{"formula": "AuAgF₆", "sg": "P312", "case": "Cd_Ag, substitution level 1/6", "xc": "vdW-DF2", "computed widest DOS gap near the Fermi level EF [eV]": 0.442, "computed E_LUMO − E_HOMO [eV]": 0.000}
{"formula": "Ir2CuO6", "sg": "P42/mnm", "xc": "r2SCAN meta-GGA", "N(E) within ~0.4 eV of EF [states/eV per atom]": 0.661}
{"formula": "Ti₈Ir₂Ga(110)", "sg": "C2/m", "case": "film 8.2 angstroms in thickness", "xc": "HISS", "work function [eV]": 3.47}
{"formula": "W6S8TeSe3", "sg": "Cm", "xc": "rev-vdW-DF2", "mean bond length at the Se site for 3-fold coordination [Å]": 2.529, "mean bond length at the Te site for 3-fold coordination [Å]": 2.710}
{"formula": "NiPSe₃ (nickel phosphorus triselenide)", "sg": "R-3", "case": "2D slab, 1L", "xc": "rev-vdW-DF2", "remark": "not the ground state", "total magnetic moment per atom [μB/atom]": 0.19}
{"formula": "Rb₂NbF₆", "sg": "P-3m1", "case": "O_F, substitution level 1/18", "xc": "PBEsol+DMFT", "long-time d-shell moment in the paramagnet (maximum over sites) [Bohr magnetons]": 0.021, "largest instantaneous d-shell magnetic moment [Bohr magnetons]": 1.233}
{"formula": "fluorite protactinium dioxide(311)", "case": "film 8.1 angstroms in thickness", "xc": "optB86b-vdW", "work function [eV]": 3.18}
{"formula": "BaRu₂O₆", "sg": "Pbam", "xc": "SevenNet-l3i5 (machine-learned potential)", "remark": "without LO-TO splitting", "highest-frequency Γ mode without LO–TO splitting [cm-1]": 616}
{"formula": "Na₂Tl₆TeBr₇", "sg": "Cm", "case": "pair in the middle configuration", "xc": "DFT (PBEsol)", "shortest Te–Te distance [Å]": 5.367}
{"formula": "Ca₂YPt₉", "sg": "C2/m", "case": "Sr_Ca, substitution level 1/6", "xc": "r2SCAN+D3(BJ)", "remark": "doubtful: it includes the strain energy of another functional's geometry", "substitutional energy [eV]": 0.39}
{"formula": "TiWNi₂Si₂", "sg": "P2₁/m", "xc": "r2SCAN meta-GGA", "lattice parameter a [Å]": 6.084, "b [Å]": 3.620, "c [Å]": 6.929}
{"formula": "ScGaN₂", "sg": "P3m1", "case": "Si_Ga, substitution level 1/9", "xc": "r2SCAN meta-GGA", "substitutional energy [eV]": 0.11}